Computed values

* Pb2SnTiO6 (P4/mmm, no. 123): MACE-MPA-0 (machine-learned potential) shear modulus (Hill average) 80.79 GPa, Young's modulus (Hill average) 207.7 GPa, elastic constant C11 274.1 GPa, elastic constant C12 109.2 GPa, elastic constant C13 106.1 GPa, elastic constant C33 259.1 GPa
* Dy3Ni13B2 (P6/mmm, no. 191): DFT-PBE formation energy -0.44 eV per atom